## WMoSi4 in Cmmm
MACE-MPA-0 (machine-learned potential) results
remark: without LO-TO splitting
highest Γ-point phonon frequency: 394 cm⁻¹